DFT results

| Crystal | Space group | Case | Functional | Remark | ΔE_rel at q = 0, initial geometry q = -1 [eV] | ΔE_rel at q = -1, initial geometry q = 0 [eV] |
|---|---|---|---|---|---|---|
| Cu2O | Pn-3m | chlorine at the oxygen position (ClO), M_tot = 1 μ_B at q = 0, M_tot = 0 μ_B at q = -1, metastable state at q = 0 | HISS | it has rearranged away from the named sites; one charge is never the lowest (negative U); such values missed their lab check | 0.41 | 0.32 |